Simulation summary

Calculations on a substitutional Ge impurity neighboring a substitutional B impurity in carbon (Fd-3m) (charge 0, spin 1/2, about C3v symmetry) with HSE06 yield a total spin-up minus spin-down population of the B atoms of 0.29 electrons, a total spin-up minus spin-down population of the C atoms of 0.52 electrons and a total spin-up minus spin-down population of the Ge atoms of 0.19 electrons.

Calculations on C replacing N neighboring B replacing Si in sinoite (disilicon dinitride oxide) (charge -1, spin 1/2, about C1 symmetry) with DD-PBE0 on HSE06 geometries yield a total spin-up minus spin-down population of the B atoms of 0.00 electrons, a total spin-up minus spin-down population of the C atoms of 0.80 electrons, a total spin-up minus spin-down population of the N atoms of 0.07 electrons, a total spin-up minus spin-down population of the O atoms of 0.07 electrons and a total spin-up minus spin-down population of the Si atoms of 0.06 electrons.

Calculations on Mg on B's site next to a vacancy of N in BN (F-43m) (charge -1, spin 1/2, about Cs symmetry) with PBEsol on HSE06 geometries yield a total spin-up minus spin-down population of the B atoms of 0.76 electrons, a total spin-up minus spin-down population of the Mg atoms of 0.08 electrons and a total spin-up minus spin-down population of the N atoms of 0.16 electrons.